Calculated properties

Task: estimate the r2SCAN result for an O vacancy with added H near the interface of SiO2 on the polar faces of 4H-SiC (model 3) (0.8 Å into the amorphous SiO2 from interface 1, the Si face, (0001), of 4H-SiC against SiO2) (remark: one site in one model; not checked against measurements).
Answer: binding energy of H relative to a free H atom (positive if bound), charge state +1 before and after binding 4.29 eV, Eb(H) (free-atom reference, EF = EV of 4H-SiC, positive if bound) 2.89 eV and energy cost of removing the bound H as a free atom with EF at mid-gap of 4H-SiC 1.59 eV

Q: What does r2SCAN give for W_Ga with an additional H near the a-SiO2/a-InGaZnO4 interface, model 2 (z = 6.8 Å into amorphous InGaZnO4, with z = 0 at interface 1) (remark: one site in one model; includes a wider rearrangement of the stack; an unsure charge correction; not checked against measurements)?
A: The binding energy with respect to atomic H (positive = exothermic binding) at EF = EV of amorphous InGaZnO4 is 4.45 eV, the binding energy with respect to atomic H (positive = exothermic binding) at EF = EV + Eg/2 of amorphous InGaZnO4 is 3.69 eV and the binding energy with respect to atomic H (positive = exothermic binding) at EF = EC of amorphous InGaZnO4 is 2.94 eV.